{"compound": "amorphous Ga2O3", "system": "Ga atom (with a share of the trapped electrons; neighbours O at 1.88, 1.88 and 1.94 Å; nearest metal Ga at 2.46 Å; 1.31 Å from the defect) at an O vacancy holding one H (charge -1; as H on metal; the missing O was bonded to 3 Ga; nearest metals Ga at 1.3 Å, Ga at 1.8 Å, Ga at 2.5 Å, Ga at 3.0 Å and Ga at 3.1 Å)", "method": "r2SCAN", "remark": "such values missed their lab check; a learned potential made the glass; metals trap two of the electrons, and in HSE06 such forms are almost never as stable as charge +1", "⁷¹Ga quadrupole coupling C_Q (eQV_zz/h) [MHz]": -17.0, "quadrupolar asymmetry": 0.88}
{"compound": "amorphous indium gallium oxide with an atomic In:Ga ratio of 1:5", "system": "Ga atom (bonded to 4 O; 3.86 Å from the defect) at an O vacancy holding two H (charge +2; as one H on metal and a hydroxyl; the missing O was bonded to 1 In and 3 Ga; nearest metals Ga at 1.9 Å, Ga at 2.2 Å, Ga at 2.3 Å, In at 2.5 Å and Ga at 3.6 Å)", "method": "HSE06 on r2SCAN geometries", "remark": "such values missed their lab check; a learned potential made the glass", "⁷¹Ga quadrupole coupling C_Q (eQV_zz/h) [MHz]": 29.6}
{"compound": "amorphous InGaZnO4", "system": "Ga atom (bonded to 4 O; 3.02 Å from the defect) at an O vacancy (charge +2; the missing O was bonded to 1 In, 1 Ga and 2 Zn; nearest metals Zn at 2.2 Å, Zn at 2.4 Å, In at 2.4 Å, Ga at 3.0 Å and In at 3.6 Å)", "method": "LAK on r2SCAN geometries", "remark": "such values missed their lab check; a learned potential made the glass; includes a lasting rearrangement of the glass", "⁷¹Ga quadrupole coupling C_Q (eQV_zz/h) [MHz]": 33.1}
{"compound": "amorphous gallium zinc oxide with an atomic Ga:Zn ratio of 5:1", "system": "Ga atom (bonded to 4 O; to 5 O without the defect; 2.61 Å from the defect) at interstitial H (charge -1; as a hydroxyl; nearest metals Ga at 2.5 Å, Ga at 2.6 Å, Ga at 2.6 Å, Ga at 2.7 Å and Ga at 2.8 Å)", "method": "r2SCAN", "remark": "such values missed their lab check; a learned potential made the glass; metals trap two of the electrons, and in HSE06 such forms are almost never as stable as charge +1", "⁷¹Ga quadrupole coupling C_Q (eQV_zz/h) [MHz]": -20.4, "quadrupolar asymmetry": 0.46}
{"compound": "amorphous In-Ga-Zn oxide (In:Ga:Zn = 1:3:2)", "system": "Ga atom (bonded to 4 O; 3.57 Å from the defect) at interstitial H (charge -1; as H on metal; nearest metals Zn at 1.7 Å, Zn at 1.7 Å, Ga at 2.8 Å, Ga at 3.0 Å and Ga at 3.4 Å)", "method": "HSE06 on r2SCAN geometries", "remark": "such values missed their lab check; a learned potential made the glass; usually not the lowest form at this charge; the sign means little, as η is near 1", "⁷¹Ga quadrupole coupling C_Q (eQV_zz/h) [MHz]": 13.2}
{"compound": "amorphous phase of In-Ga-Zn-O with 5:1:3 cation stoichiometry", "system": "Ga atom (bonded to 4 O; 2.61 Å from the defect) at interstitial H (charge +1; as a hydroxyl; nearest metals In at 2.3 Å, In at 2.5 Å, In at 2.6 Å, Ga at 2.6 Å and In at 3.2 Å)", "method": "LAK on r2SCAN geometries", "remark": "such values missed their lab check; a learned potential made the glass", "⁷¹Ga quadrupole coupling C_Q (eQV_zz/h) [MHz]": 14.4}
{"compound": "amorphous In-Ga-Zn oxide (In:Ga:Zn = 4:1:1)", "system": "Ga atom (bonded to 5 O; 2.46 Å from the defect) at interstitial H (charge -1; as a hydroxyl; nearest metals Ga at 2.5 Å, In at 2.6 Å, In at 2.7 Å, Ga at 2.8 Å and In at 3.1 Å)", "method": "LAK on r2SCAN geometries", "remark": "such values missed their lab check; a learned potential made the glass; metals trap two of the electrons, and in HSE06 such forms are almost never as stable as charge +1; includes a lasting rearrangement of the glass; the sign means little, as η is near 1", "⁷¹Ga quadrupole coupling C_Q (eQV_zz/h) [MHz]": 9.6}
{"compound": "amorphous phase of In-Ga-Zn-O with 1:4:1 cation stoichiometry", "system": "Ga atom (bonded to 4 O; 3.41 Å from the defect) at an O vacancy (charge 0; the missing O was bonded to 1 In and 2 Ga; nearest metals Ga at 1.3 Å, Ga at 1.7 Å, In at 2.5 Å, Ga at 3.1 Å and Ga at 3.4 Å)", "method": "r2SCAN", "remark": "such values missed their lab check; a learned potential made the glass", "⁷¹Ga quadrupole coupling C_Q (eQV_zz/h) [MHz]": 15.3, "quadrupolar asymmetry": 0.48}
{"compound": "amorphous indium gallium oxide with an atomic In:Ga ratio of 3:1", "system": "Ga atom (bonded to 4 O; 2.93 Å from the defect) at interstitial H (charge +1; as a hydroxyl; nearest metals In at 2.5 Å, In at 2.7 Å, In at 2.7 Å, Ga at 2.8 Å and Ga at 2.9 Å)", "method": "r2SCAN", "remark": "such values missed their lab check; a learned potential made the glass; includes a lasting rearrangement of the glass", "⁷¹Ga quadrupole coupling C_Q (eQV_zz/h) [MHz]": 10.6, "quadrupolar asymmetry": 0.61}
{"compound": "amorphous phase of In-Ga-Zn-O with 1:1:2 cation stoichiometry", "system": "Ga atom (bonded to 4 O at 1.78 to 1.93 Å), pristine, quenched model 5", "method": "HSE06 on r2SCAN geometries", "remark": "such values missed their lab check; a learned potential made the glass", "⁷¹Ga quadrupole coupling C_Q (eQV_zz/h) [MHz]": -25.1}
{"compound": "amorphous indium gallium oxide with an atomic In:Ga ratio of 1:1", "system": "Ga atom (bonded to 5 O; 3.54 Å from the defect) at an O vacancy (charge 0; the missing O was bonded to 2 In and 1 Ga; nearest metals In at 1.8 Å, In at 2.3 Å, Ga at 3.0 Å, Ga at 3.1 Å and Ga at 3.3 Å)", "method": "r2SCAN", "remark": "such values missed their lab check; a learned potential made the glass", "⁷¹Ga quadrupole coupling C_Q (eQV_zz/h) [MHz]": 8.4, "quadrupolar asymmetry": 0.75}
{"compound": "amorphous phase of In-Ga-Zn-O with 1:2:1 cation stoichiometry", "system": "Ga atom (bonded to 5 O at 1.85 to 2.13 Å), pristine, quenched model 4", "method": "r2SCAN", "remark": "such values missed their lab check; a learned potential made the glass", "⁷¹Ga quadrupole coupling C_Q (eQV_zz/h) [MHz]": 21.5, "quadrupolar asymmetry": 0.39}
{"compound": "amorphous phase of In-Ga-Zn-O with 2:1:1 cation stoichiometry", "system": "Ga atom (bonded to 4 O; 3.82 Å from the defect) at interstitial H (charge +1; as a hydroxyl; nearest metals Ga at 2.4 Å, In at 2.7 Å, In at 2.8 Å, Ga at 2.9 Å and Zn at 3.0 Å)", "method": "r2SCAN", "remark": "such values missed their lab check; a learned potential made the glass", "⁷¹Ga quadrupole coupling C_Q (eQV_zz/h) [MHz]": 8.1, "quadrupolar asymmetry": 0.73}
{"compound": "amorphous Ga-Zn oxide (Ga:Zn = 1:1)", "system": "Ga atom (bonded to 4 O; 2.56 Å from the defect) at interstitial H (charge +1; as a hydroxyl; nearest metals Ga at 2.4 Å, Ga at 2.6 Å, Zn at 2.6 Å, Zn at 2.6 Å and Zn at 2.6 Å)", "method": "LAK on r2SCAN geometries", "remark": "such values missed their lab check; a learned potential made the glass; includes a lasting rearrangement of the glass", "⁷¹Ga quadrupole coupling C_Q (eQV_zz/h) [MHz]": 25.8}
{"compound": "amorphous phase of In-Ga-Zn-O with 4:2:3 cation stoichiometry", "system": "Ga atom (bonded to 5 O; 2.90 Å from the defect) at interstitial H (charge +1; as a hydroxyl; nearest metals Zn at 2.3 Å, Zn at 2.4 Å, In at 2.7 Å, In at 2.8 Å and Ga at 2.9 Å)", "method": "LAK on r2SCAN geometries", "remark": "such values missed their lab check; a learned potential made the glass; the structure isn't a minimum in HSE06; includes a lasting rearrangement of the glass", "⁷¹Ga quadrupole coupling C_Q (eQV_zz/h) [MHz]": 8.7}
{"compound": "amorphous phase of In-Ga-Zn-O with 2:1:3 cation stoichiometry", "system": "Ga atom (neighbours O at 1.81, 1.84 and 1.87 Å; H at 1.58 Å; nearest metal Zn at 2.93 Å; 1.58 Å from the defect) at interstitial H (charge -1; as H on metal; nearest metals Ga at 1.6 Å, Ga at 2.0 Å, Zn at 2.6 Å, Zn at 3.1 Å and In at 3.3 Å)", "method": "r2SCAN", "remark": "such values missed their lab check; a learned potential made the glass; usually not the lowest form at this charge", "⁷¹Ga quadrupole coupling C_Q (eQV_zz/h) [MHz]": 8.6, "quadrupolar asymmetry": 0.56}